{"formula": "monoclinic ordered SnSe1.25S0.75", "sg": "Cm", "case": "two-dimensional (2D) nanosheet, 2 layers", "xc": "PBE+D3(BJ)", "remark": "doubtful", "EA [eV]": 5.4}